First-principles data

We ran PET-OMAD-S (machine-learned potential) on Au3SnSb2 (Fmmm) and found that its bulk modulus is 86 GPa.
When a neutral Al antisite on the La site (site 1 of 4) in La9AlSn2 (P4/mmm) (24-atom cell, from the pure elements) is calculated with r2SCAN+SOC (remark: doubtful: it includes the strain energy of another functional's geometry), the defect formation energy is -0.43 eV.
When Pt3PdNi2Si6 (Pmm2) is calculated with PBEsol, the density of states within about 0.4 eV of the Fermi level is 0.270 states/eV per atom.
We ran PBEsol on a neutral Sc vacancy (13-fold site) in Sc3Co2Ga (P4/mmm) (24-atom cell) and found that its mean outward shift of the defect site's first shell of neighbours is -0.103 Å and its largest shift of a host atom is 0.315 Å.
We ran PBEsol+DMFT on a neutral Zr antisite on the Y site (site 2 of 2) in Y2MnZrS6 (R3) (30-atom cell) and found that its largest lasting moment of a d shell in the paramagnet is 4.753 μB and its largest instantaneous moment of a d shell is 4.780 μB.
We ran LDA on a Ga dopant on an In site (site 7 of 8) in ordered InTe0.375Se0.375S0.25 (Pm) (1 in 16) and found that its calculated gap between filled and empty levels is 0.184 eV.
We ran HSE06 on a Ca dopant on a Ba site in BaHOI (Pnma) (1 in 8) and found that its calculated widest gap near the Fermi level is 4.980 eV and its calculated gap between filled and empty levels is 4.980 eV.
We ran PBEsol on a Nb dopant on a Ta site (site 4 of 5) in Ta7Mo (Pmmm) (1 in 28) and found that its density of states within about 0.4 eV of the Fermi level is 1.149 states/eV per atom.
When MgSc2TaN4 (P2/m) is calculated with PBEsol, the density of states within about 0.4 eV of the Fermi level is 0.153 states/eV per atom.
We ran BLYP on the (110) Zn2ZrGe2 surface (Cmcm) (11.2 Å film) (remark: doubtful: it includes the strain energy of another functional's geometry) and found that its surface energy is 0.58 J/m².
When the (100) NiCu surface (Pnma) (10.5 Å film) is calculated with HSEsol, the density of states within about 0.2 eV of the Fermi level is 0.202 states/eV per atom and the largest spin moment on one atom is 0.994 μB.
We ran r2SCAN on In4Bi3SbO8 (R-3m) (remark: doubtful) and found that its density of states within about 0.4 eV of the Fermi level is 0.169 states/eV per atom.